Simulation summary

When tetragonal CsRbSn4Br10 (space group I422, tetragonal) is calculated with HSE06, the energy of mixing from RbSn2Br5 and CsSn2Br5 in the I4/mcm structure is 0.718 meV/atom.